Al$_2$O$_3$ glass, reaction Al-O + HF → Al-F + H-O of one molecule with one Al-O bond, at one 1.91 Å bond picked as typical, with the attacked Al bonded to 5 O, and the leaving O to 4 Al at angles of 91°, 92° and 156° to the bond; rev-vdW-DF2 on r²SCAN+rVV10 geometries (remark: the same calculation in r2SCAN+rVV10 missed its lab check on reaction energies; a learned potential made the glass; the search is unsure in glasses with a metal; the molecule splits at another bond first; the attacked bond doesn't fully break); energy of reaction from the separated gas molecule and glass, negative when energetically favored: 0.45 eV
interstitial O in a non-crystalline In-Ga-Zn mixed oxide (In:Ga:Zn = 3:2:1 by moles of metal), at a site where it rests at charge 0 as a peroxide ion, with O bonded to In at 2.10 Å, In at 2.12 Å, and O bonded to Zn at 2.18 Å, In at 2.21 Å; HISS (remark: a learned potential made the glass; not checked against measurements, and a related check on crystals missed; a single hole may be bound too weakly; one site in one model; a lower form of another sort isn't counted); acceptor level (0/1-) below E$_c$: 0.64 eV; double acceptor level (1-/2-) below E$_c$: 1.62 eV; acceptor level (0/1-) above E$_v$: 2.42 eV; double acceptor level (1-/2-) above E$_v$: 1.45 eV
H-covered 4H-SiC(0001) with bilayer steps, band of the C-H stretch of CH bonded to three Si (one mode per cell) at the reacting site before the step H* + H* → H2(g) (at an atom of a step's edge and the lower terrace's nearest (C-H and Si-H); with very narrow terraces), 2.6 nm² cell; rev-vdW-DF2; mean bond length ⟨r⟩ of the stretching bonds: 1.109 Å
gaseous ReCl4⁺, triplet, cation of: rhenium tetrachloride; B2GP-PLYP-D3(BJ)//ωB97X-D3(BJ) (remark: the singlet is spin-contaminated, so the true gap is probably about twice this); E$_{el}$(S = 0) − E$_{el}$(S = 1): 0.26 eV
MoSi$_2$ (I4/mmm), free-standing wire, 1.26 nm across and running along [100],, 30 atoms per repeat, as Mo10Si20, 300 K, current along the wire; PBEsol + non-self-consistent spin-orbit coupling on rescaled r²SCAN geometries (remark: not checked against measurements); ballistic Landauer conductance: 5.26 G₀; area-normalized ballistic conductance: 0.327 ×10¹⁵ S/m²; (G$_{bal}$/A)/(G$_{bal}$/A)_bulk: 2.79; σ/σ$_{bulk}$ in the constant relaxation time approximation with τ = τ$_{bulk}$: 1.40
amorphous In-Ga oxide (In:Ga = 1:2), O atom (bonded to 2 In and 1 Ga; 3.66 Å from the defect) at an O vacancy (charge +2; the missing O was bonded to 2 In and 2 Ga; nearest metals In at 2.1 Å, Ga at 2.4 Å, Ga at 2.5 Å, In at 2.5 Å and Ga at 3.6 Å); r²SCAN (remark: not checked against measurements; a learned potential made the glass; without the cell's charged background, about 0.2 eV higher per unit of positive charge; with the core hole its sign may differ); initial-state contribution to the O 1s binding energy shift from the average over O atoms in the defect-free film: -0.41 eV; initial-state contribution to the O 1s binding energy shift, referenced to the same atom with no defect present: 0.17 eV
near-interface O vacancy at Al$_2$O$_3$ on cation-terminated In$_{0.5}$Ga$_{0.5}$As(001), 0.1 Å into the In0.5Ga0.5As from interface 1, the upper cation-terminated (001) face of In0.5Ga0.5As against Al2O3, total charge 0, reaction: the O vacancy + H2 → 2 H on its cations; r²SCAN (remark: one path at one site in one model; an end point may not be fully relaxed; the path dips below its end; only H's modes are counted; not checked against measurements); ΔZPE of the forward barrier for H: -0.028 eV; change in forward barrier height due to zero-point energy, deuterated: -0.020 eV; zero-point energy correction to the reverse barrier for hydrogen: -0.068 eV; zero-point contribution to the barrier of the back reaction with deuterium: -0.048 eV; zero-point vibrational energy (ZPVE) correction to the energy of reaction, with H: 0.040 eV; ZPE correction to ΔE$_{rxn}$ with D in place of H: 0.029 eV
GaAs (F-43m), coherent (111) twin boundary, a rotation twin, under 3% tensile strain along the plane's normal, counting the work against that constant stress; PBEsol on r²SCAN geometries; change in electron potential energy across the fault in the direction of the cation face: -0.004 eV
gaseous CH2CHCHCH2; PBE0-D3(BJ); nearest-neighbor C-H distance: 1.080 Å; maximum C-H bond length: 1.09 Å; minimum C-C distance: 1.330 Å; maximum C-C bond length: 1.45 Å
β-Si$_3$N$_4$(10-10) terminated with 4.5 NH$_2$ and 4.5 NH groups per nm², reaction NH2* + HCOOH → O2CH* + NH3 (surface group's replacement), 1.32 nm² cell; transition-state theory on ωB97M-V//r²SCAN+rVV10 (remark: not checked against measurements; a barrierless path may exist); log10 r (r in s⁻¹ per free site), from the gas phase at 1 Torr and 100 °C: -2.0; log10 r (r in s⁻¹ per free site), from the gas phase at 1 Torr and 200 °C: -1.4; log10 r (r in s⁻¹ per free site), from the gas phase at 1 Torr and 300 °C: -1.1; log10 r (r in s⁻¹ per free site), from the gas phase at 1 Torr and 400 °C: -0.8; log k (base 10, s⁻¹) referenced to the adsorbed state, T = 100 °C: -1.5; log k (base 10, s⁻¹) referenced to the adsorbed state, T = 200 °C: 1.4
amorphous Ga-Zn oxide (Ga:Zn = 1:1), Zn atom (bonded to 4 O; 3.22 Å from the defect) at an O vacancy (charge 0; the missing O was bonded to 3 Ga; nearest metals Ga at 1.5 Å, Ga at 1.7 Å, Ga at 2.7 Å, Zn at 3.1 Å and Zn at 3.2 Å); r²SCAN (remark: not checked against measurements; a learned potential made the glass; with the core hole its sign may differ); initial-state contribution to the Zn 1s binding energy shift from the average over Zn atoms in the defect-free film: 0.25 eV; initial-state contribution to the Zn 1s binding energy shift, referenced to the same atom with no defect present: -0.13 eV
NiBe (Pm-3m); r²SCAN (remark: not checked against measurements; the lattice has imaginary phonons at 295 K in one or more functionals); percentage Ni s character of the projected density of states at the Fermi level: 18 %; Ni p-state weight in the summed PDOS at E$_F$: 4 %; Ni d contribution to the projected density of states at the Fermi level: 66 %; percentage Be s character of the projected density of states at the Fermi level: 3 %; Be p-state weight in the summed PDOS at E$_F$: 9 %